Calculated properties

Cd3HgS3Te [Pmm2, no. 25], phosphorus substituting for sulfur (PS) (site 2 of 3), 1 out of 12 by HSE06 hybrid DFT (remark: doubtful: the k-mesh, or the interpolation on it, may be too coarse) → computed widest gap near the Fermi level 0.454 eV, net spin moment of the cell 0.995 μB, largest spin moment on one atom 0.184 μB
Y3ScO6 [Cmc2_1, no. 36], neutral yttrium-on-scandium antisite (YSc), vs. pure elements, 40 atoms/cell by GGA-PBEsol → defect formation energy 0.44 eV
Sr2Mg2AgAu3Zn2 [C2, no. 5] by optB88-vdW → density of states within about 0.4 eV of the Fermi level 0.458 states/eV per atom
ScRh4Ga3 [Pmmm, no. 47], neutral carbon interstitial defect (C_i), 32 atoms per supercell by r2SCAN meta-GGA → largest shift of a host atom 0.424 Å
Mg4SeO3 [Pm-3m] by GGA-PBEsol → volume 12.5 Å³ per atom
FeCoPdNi(110) surface [P4mm, no. 99], film 7.2 angstroms in thickness by GGA-PBEsol → mean distance to the nearest neighbour 2.417 Å, distance between the film's outermost nuclei 5.758 Å, shortest distance between two atoms 2.319 Å
Ta5Ru6Pt(001) surface [Immm, no. 71], film 6.3 angstroms in thickness by GGA-PBEsol → density of states within about 0.2 eV of the Fermi level 0.871 states/eV per atom
Zr7SnNb2C4N6 [P1, no. 1], closely spaced impurity pair by HSE06 hybrid DFT → density of states within about 0.4 eV of the Fermi level 0.213 states/eV per atom